Computed values

- SrLa2Cu3Ag3 in P-62m, no. 189: LAK D(E) averaged from about 0.2 eV below to about 0.2 eV above E_F 0.627 states/eV per atom